{"formula": "Ag2Au", "sg": "I4/mmm, No. 139", "xc": "AM05", "formation energy from the elements [eV atom⁻¹]": 0.0}